Computed values

Calculations on Hf(OEt)4 adsorbed on bare Cu(111) (molecularly adsorbed at 0.67 per nm²) with rev-vdW-DF2 yield a shortest bond from adsorbate Hf to surface Cu of 2.94 Å.